Computed values

Ga6Fe6Dy in #71 | r²SCAN | states at the Fermi level per eV per atom of its element (Dy 5d): 0.38 | states at the Fermi level per eV per atom of its element (Fe 3d): 0.48 | states at the Fermi level per eV per atom of its element (Ga 4s): 0.024 | states at the Fermi level per eV per atom of its element (Ga 4p): 0.26
NiAs-type NbS in P63/mmc | r²SCAN | reflectance (450 nm): 60 % | reflectance (550 nm): 59 % | reflectance (633 nm): 60 % | reflectance (650 nm): 60 %
Rb4Cu3HgF12 in Im-3m | HSE | sizes of the largest moments within atomic spheres (Cu): 0.84 μB
nickel(II) sulfate in #62 | r2SCAN+U | electron effective mass: 11.00 electron masses
Al4V2Sc in #139 | r²SCAN | log moment slope with log volume: 1.99 | hydrostatic bulk modulus: 109 GPa
C14H7N3O6 in #13 | HSE | theoretical band gap: 3.1 eV
AlCu2LaGe in #129 | r²SCAN | mean Bader basin volume (La): 21.5 Å³ | mean Bader basin volume (Cu): 18.7 Å³ | mean Bader basin volume (Al): 12.4 Å³ | mean Bader basin volume (Ge): 20.1 Å³
Sc2BiRb3Se6 in #12 | r2SCAN+rVV10 | electrons per atom (filled shells, Rb 4p): 6.0 | band centre from the valence band top (filled shells, Rb 4p): -10.80 eV | electrons per atom (filled shells, Bi 6s): 2.0 | band centre from the valence band top (filled shells, Bi 6s): -9.81 eV | electrons per atom (filled shells, Bi 6p): 2.2 | electrons per atom (filled shells, Sc 3d): 1.6
PdNiSb in #129 | r²SCAN (remark: elastically unstable) | elastic constant (C11): 164 GPa | elastic constant (C12): 111 GPa | elastic constant (C13): 115 GPa | elastic constant (C33): 222 GPa | elastic constant (C44): -31.8 GPa | elastic constant (C66): 34.0 GPa
Ba2Mn2TiSi2O13P in #2 | HSE | theoretical least direct gap: 1.60 eV
Sr6RhRu2O12 in C2/m | HSE | theoretical band gap: 0.8 eV
MgMnSi2O6 in Pbca | r2SCAN+U | electron density of states mass: 0.47 m_e | effective density of conduction states at 300 K: 8e+18 per cm³ | distance to the next conduction band of its spin: 0.31 eV | hole density of states mass: 26 m_e | effective density of valence states at 300 K: 3.4e+21 per cm³ | distance to the next valence band of its spin: 0.00 eV
Nb4Ta3Ti in #123 | r²SCAN | permittivity at 633 nm (ε1): -3.8 | permittivity at 633 nm (ε2): 12
C7HClKNO4 in P21/c | r2SCAN+rVV10 shifted to the HSE06 gap | refractive index at 589 nm (at 24° from c): 1.62 | refractive index at 589 nm (at 35° from a): 2.23 | refractive index at 589 nm (along b): 2.25
aluminum thallium sulfate in #164 | r2SCAN shifted to the HSE06 gap | onset of direct absorption at 1 per μm: 7.41 eV | theoretical onset above band gap: 0.74 eV | onset of direct absorption at 10 per μm: 7.55 eV | direct absorption at 589 nm: 0.00 per μm | efficiency of an ideal solar cell 0.5 μm thick by direct absorption: 0.0 %
HfH2Se in R3m | r²SCAN | electron effective mass: 0.44 electron masses